## SiMe3F adsorbed on Si(100)-(2×1), with one OH and one H on each dimer, and every OH on the same side of the row, coverage 0.85 per nm², intact
r²SCAN+rVV10 results
deformation energy of the surface: 0.07 eV
deformation energy of the adsorbate: 0.02 eV
interaction energy of the deformed adsorbate and surface: -0.53 eV
nonlocal dispersion term of the adsorption energy: -0.25 eV

## Mo3Si (Pm-3n), V_{Si}
r2SCAN meta-GGA results
remark: not checked against measurements
migration volume: 5.3 Å³
magnitude of the saddle's imaginary frequency: 4.3 THz

## an N dangling bond (backed by three Ga) near the interface of Al2O3 on GaN(0001), 1.1 Å into the GaN from interface 2, the N face, (000-1), of GaN against Al2O3, total charge 0, reaction: N• + H2 → N-H + H
LC-ωPBE results
remark: one path at one site in one model; the released atom ends up bonded, not free; a doubtful saddle; no saddle lies above both ends; not checked against measurements
energy of the transition state relative to the neutral dangling bond alone and H2 in the gas: 0.71 eV

## rutile TiO2 with 1 Lu for Ti and 1 Ta for Ti in 8 formula units, lowest arrangement found, stress-free, space group Cm
r²SCAN+rVV10 results
remark: not checked against measurements; 4f levels left out
share of O in the valence band edge: 0.98
share of Ti in the conduction band edge: 0.92

## aqueous reaction with reactants HCl and InCl2(SbH2)(H2O) and products InCl3(H2O) and SbH3, in pure water, 1 M undissociated molecules, continuum solvation only
ωB97M-V/C-PCM//B3LYP-D4 results
remark: checked against only a few measurements
Gibbs energy of reaction at 25 °C: -14.1 kJ/mol

## O vacancy with 2 N in place of 2 O beside it near the interface of amorphous Al2O3 on bixbyite In2O3(001), distance from interface 1 into the amorphous Al2O3: 0.1 Å
HISS results
remark: one site in one model; a nearby site is lower; a lower state of another sort isn't counted; a lower structure may be missing; includes a wider rearrangement of the stack; not checked against measurements
passivation reaction energy (negative if exothermic) exchanging atoms with N2 molecules and O2 molecules (Fermi level at mid-gap of bixbyite In2O3): 8.56 eV

## fluorinated ZnO(0001) (wurtzite, starting from 5.6 bridging F/nm², 3.7 O/nm² removed, 2 F added per removed O), lateral cell area of 1.08 nm²
r²SCAN+rVV10 results
remark: from a provisional projection; the polar slab has an unscreened field
mean F-Zn ICOHP (added F bonded to 4 Zn, with at least one of those over 0.6 Å above it): -0.88 eV
mean F-Zn bond order ICOBI (added F bonded to 4 Zn, with at least one of those over 0.6 Å above it): 0.09

## V_O in a-In-Ga-Zn-O (In:Ga:Zn = 2:1:3), mean over samples, Fermi level at the conduction band minimum, against ½O2
DD-PBE0 results
remark: a learned potential made the glass; not checked against measurements
lowest formation energy plus long-range migration barrier (charge +2): 3.70 eV

## a-InZnO (In:Zn = 1:3), Zn atom (neighbours O at 1.93, 2.01, 2.03 and 2.07 Å; H at 2.02 Å; nearest metal Zn at 2.86 Å; 2.02 Å from the defect) at interstitial H (charge 0; as H on metal; nearest metals Zn at 1.7 Å, Zn at 2.0 Å, Zn at 2.0 Å, Zn at 2.7 Å and Zn at 3.1 Å)
r2SCAN meta-GGA results
remark: a learned potential made the glass; the structure isn't a minimum in HSE06; the isotropic part lacks core polarization; this form is never the stable one in HSE06
isotropic ⁶⁷Zn hyperfine coupling: -22.8 MHz
principal ⁶⁷Zn hyperfine value (smallest in size): -18.6 MHz
principal ⁶⁷Zn hyperfine value (middle in size): -23.5 MHz
principal ⁶⁷Zn hyperfine value (largest in size): -26.5 MHz

## Si/Ti-terminated (131) surface of C54-type TiSi2 with an adsorbed SiCl layer (lattice constants a < b < c), simulation cell of 1.11 nm² in the surface plane
RPBE//rev-vdW-DF2 results
remark: not checked against measurements
mean formation energy per adsorbate (3.6 per nm², against SiH4(g), HCl(g) and H2(g)): -1.15 eV
mean formation energy per adsorbate (5.4 per nm², against SiH4(g), HCl(g) and H2(g)): -1.00 eV
mean formation energy per adsorbate (7.2 per nm², against SiH4(g), HCl(g) and H2(g)): -0.85 eV
mean formation energy per adsorbate (9.0 per nm², against SiH4(g), HCl(g) and H2(g)): -0.66 eV
mean formation energy per adsorbate (10.0 per nm², against SiH4(g), HCl(g) and H2(g)): -0.50 eV

## A15 PtNb3, r2SCAN-optimized geometry
LAK results
remark: the lattice has imaginary phonons at 295 K in one or more functionals
ballistic conductance per area (across the (001) plane): 0.540 ×10¹⁵ S/m²
ballistic conductance per area (across the (110) plane): 0.559 ×10¹⁵ S/m²
ballistic conductance per area (across the (111) plane): 0.570 ×10¹⁵ S/m²

## P21/c HfO2 with 12.5% of the cations replaced by Fe, charge-balanced by O vacancies at 3.12% site concentration, zero pressure, one Hf28Fe4O62 SQS
r²SCAN+rVV10 results
mean Bader charge of Fe: 1.87 e
mean Bader charge of Hf: 2.71 e
mean Bader charge of O: -1.35 e